DFT results

cubic perovskite BaMoO3 (Pm-3m), Sn substituting for Mo, 1 in 8
functional: r2SCAN+SOC
density of states within about 0.4 eV of the Fermi level: 0.372 states/eV per atom

B2 IrAl
functional: rev-vdW-DF2
density of states within about 0.4 eV of the Fermi level: 0.380 states/eV per atom

beta-LiPb (#221), Li_{Pb}^{×}, 32-atom supercell
functional: r2SCAN+rVV10
density of states within about 0.4 eV of the Fermi level: 0.327 states/eV per atom

Ta3WCu4Al4 (#8)
functional: r2SCAN+SOC
density of states within about 0.4 eV of the Fermi level: 0.391 states/eV per atom

pyrite-type ruthenium oxide
functional: vdW-DF-cx
density of states within about 0.4 eV of the Fermi level: 0.543 states/eV per atom

Pd4Pt5 (#139)
functional: HSE06
density of states within about 0.4 eV of the Fermi level: 1.208 states/eV per atom

Nb3Ir4Zn (#123), In_{Zn}, substitution level 1/4
functional: SCAN+rVV10
density of states within about 0.4 eV of the Fermi level: 0.734 states/eV per atom

Cu3SbTe4 (Fmm2)
functional: HSE06
density of states within about 0.4 eV of the Fermi level: 0.171 states/eV per atom

bcc tantalum metal, Y_{Ta}, 6.25% Y substitution
functional: LDA
density of states within about 0.4 eV of the Fermi level: 1.307 states/eV per atom

WMn2 (#194), Fe_{Mn} (site 1 of 2), substitution level 1/24
functional: SOGGA
density of states within about 0.4 eV of the Fermi level: 1.218 states/eV per atom

Hf4Zr3C2N5 (#8)
functional: r²SCAN
density of states within about 0.4 eV of the Fermi level: 0.265 states/eV per atom

MnRuFeAl (#160), V_{Fe}^{×}, 32-atom supercell
functional: HSE06
density of states within about 0.4 eV of the Fermi level: 0.388 states/eV per atom
spin polarisation near the Fermi level: -18.53 %
net spin moment of the cell: 14.92 μB
largest spin moment on one atom: 3.907 μB